Computed values

When KEu(SeO4)2 (P-1) is calculated with r2SCAN meta-GGA, the me* at 13° from [10−1] is 18 mₑ and the me* at 21° from [101] is 21 mₑ.
We ran r2SCAN+rVV10 on Na3 Np1 Sb3 Se8 (R-3m) and found that its E_f is -0.89 eV per atom.